| formula | space group | theory | magnetic moment per atom [Bohr magnetons per atom] |
|---|---|---|---|
| LiBaMgSiN3 | C2/m | r²SCAN+rVV10 | 0.00 |